According to vdW-DF2, NbVS5 (#11) (remark: doubtful: it includes the strain energy of another functional's geometry) has an energy of formation of -0.90 eV per atom.

At the PET-OMat-S (machine-learned potential) level, Fe8Ni2In3Ga (#6) shows an energy of formation of 0.03 eV per atom.